First-principles data

AuAgTe2 (C2/m); HISS (remark: doubtful: it relaxed to a cell whose proportions differ from the given one's by over 8%); density of states within about 0.2 eV of the Fermi level: 0.102 states/eV per atom
CdPd2Ca2 (Immm); r²SCAN+D3(BJ)-ATM; density of states within about 0.2 eV of the Fermi level: 0.389 states/eV per atom
Rh2TiSc3 (P4mm); DFT (LDA); density of states within about 0.2 eV of the Fermi level: 1.466 states/eV per atom
RuMo3 (Pm-3n); hybrid DFT (HSE06); density of states within about 0.2 eV of the Fermi level: 0.874 states/eV per atom